compound	symmetry	case	method	remark	result
monoclinic InGaZnO<sub>4</sub>	P2/m	Se<sub>O</sub> center, S = 1/2 center in charge state +1 on the O site (2 Ga + 2 Zn, d<sub>avg</sub> = 2.03 Å), symmetry close to Cs, host with ordered rows of Ga and Zn	DD-PBE0 on HSE06 geometries	this charge is never the stable one	summed spin population Σρ(Ga) -0.01 electrons; summed spin population Σρ(In) 0.00 electrons; summed spin population Σρ(O) 0.39 electrons; summed spin population Σρ(Se) 0.56 electrons; summed spin population Σρ(Zn) 0.06 electrons
wurtzite GaN	P63mc	Sb on N's site, charge +1, spin 1/2, about C1 symmetry	PBEsol on HSE06 geometries	-	summed spin population Σρ(Ga) 0.18 electrons; summed spin population Σρ(N) 0.49 electrons; summed spin population Σρ(Sb) 0.33 electrons